{"formula": "ordered PbSe0.375Te0.625", "sg": "P2/m", "xc": "DFT (r2SCAN)", "average distance from Te to its 6 nearest neighbors [Å]": 3.237}
{"formula": "Sr2Pb4Te3Se3", "sg": "C2/m", "xc": "hybrid DFT (HSE06)", "average distance from Te to its 6 nearest neighbors [Å]": 3.255, "average distance from Se to its 6 nearest neighbors [Å]": 3.151}
{"formula": "Ca6SeTe5", "sg": "C2/m", "xc": "DFT (r2SCAN)", "average distance from Te to its 6 nearest neighbors [Å]": 3.180}
{"formula": "La4PtSeTeS", "sg": "Imma", "xc": "DFT (r2SCAN)", "average distance from Te to its 6 nearest neighbors [Å]": 3.090}
{"formula": "SnPb5S3Te2Se", "sg": "Cm", "xc": "DFT (r2SCAN)", "average distance from Te to its 6 nearest neighbors [Å]": 3.214, "average distance from Se to its 6 nearest neighbors [Å]": 3.048}
{"formula": "CaMg2CdTeSe3", "sg": "Immm", "xc": "DFT (PBEsol)", "average distance from Te to its 6 nearest neighbors [Å]": 2.922}
{"formula": "CdSn5Te5S", "sg": "Cm", "xc": "DFT (r2SCAN)", "average distance from Te to its 6 nearest neighbors [Å]": 3.189, "average distance from S to its 6 nearest neighbors [Å]": 3.101}
{"formula": "Na2LaSbTeS3", "sg": "Pm", "xc": "DFT (r2SCAN)", "average distance from Te to its 6 nearest neighbors [Å]": 3.129, "average distance from S to its 6 nearest neighbors [Å]": 2.952}